DFT results

We ran r2SCAN + Landauer transport on the interface between two C11b WSi2(110) slabs with an interlayer of 7.1 F atoms per nm² (listed in order from bottom to top, close-packed rows aligned in plane) (remark: this method missed its lab check on sharp joins of pure metals; an idealized interface; sensitive to the cell, as the crystal has few channels; a lower structure may exist) and found that its areal resistance is 12.6 fΩ m², its mean electron reflection probability is 62.4 % and its area-normalised Landauer conductance, G/A is 0.04955 ×10¹⁵ S/m².
We ran PBEsol + Landauer transport on the (22-43) twin boundary in WC-type WC (remark: the same calculation in r2SCAN missed its lab check on pure metals' clean boundaries) and found that its areal resistance is 7.49 fΩ m², its mean electron reflection probability is 69.6 % and its area-normalised Landauer conductance, G/A is 0.09296 ×10¹⁵ S/m².